Task: estimate the r²SCAN result for a freestanding [001]-oriented nanowire, 0.64 nm in diameter, of orthorhombic Cu$_3$Al [Pmmn] (a shorter than b, 12 atoms per repeat, as Al$_3$Cu$_9$) (remark: partly reconstructed from the ideal cut).
Answer: mean relative bond-length change Δd/d$_0$ on relaxing the ideal bulk-truncated structure -0.9 % and maximum internuclear distance across the wire 5.1 angstrom